First-principles data

Formula	Symmetry	System	Method	Result
tetragonal BeCu2GeS4	I-4	biaxial ε_∥ = -1.5%, (001) plane	HSE12s	calculated minimum direct energy gap 2.812 eV; median of the energy distribution of optical transitions 7.109 eV
tetragonal Ca5Bi2O2	P4/mmm	-	hybrid DFT (HSE06)	calculated minimum direct energy gap 1.380 eV
orthorhombic In7P3As3Sb	Imm2	applied [100]–[001] shear of +1.12%	GW (G₀W₀@r²SCAN)	calculated minimum direct energy gap 0.482 eV
tetragonal PbZnS2	I-42d	-	SCAN	calculated minimum direct energy gap 1.622 eV
monoclinic C16H10ZnN4S4	C2	biaxial ε_∥ = +2%, (010) plane	r²SCAN+D3(BJ)	calculated minimum direct energy gap 2.993 eV
Li3AgH4Se4	P2	on the lattice of NaLi3H4Se4	DD-r²SCANH	calculated minimum direct energy gap 4.427 eV
monoclinic ordered Ga0.5Al0.5N	Cm	biaxial ε_∥ = -1.6%, (001) plane	WC	calculated minimum direct energy gap 3.077 eV
Ba3P2O2Se6	P-3m1	on the lattice of Ba3P2O2S6	hybrid DFT (HSE06)	calculated minimum direct energy gap 1.647 eV